ordered Sn0.5Ge0.25Si0.25 (space group R3m) | LDA | density of states within about 0.4 eV of the Fermi level: 0.196 states/eV per atom
Hf4CN3 (space group Cmmm) | PBEsol | density of states within about 0.4 eV of the Fermi level: 0.252 states/eV per atom